At the optB88-vdW level, HfPtPdCu (space group I-4m2) (+2.4% biaxial strain in the (001) plane) (remark: doubtful) shows an E_strain of 10.65 meV per atom.
At the PBEsol+D3 level, GaAl2As3 (space group P3m1, #156) (+0.8% equibiaxial strain in (11-20)) shows an E_strain of 1.377 meV per atom and a ⟨σ_∥⟩ (tension positive) of 1.199 GPa.
According to LDA, double perovskite Sr2AlTaO6 (+1.2% [001] uniaxial strain) has an E_strain of 1.414 meV per atom and a uniaxial stress (tension positive) of 3.258 GPa.
At the PET-OMAD-S+D3(BJ) (machine-learned potential) level, BeHg2Zn2Se5 (space group I-4m2, #119) (-2.4% [100] uniaxial strain) shows an E_strain of 2.679 meV per atom and a uniaxial stress (tension positive) of -1.578 GPa.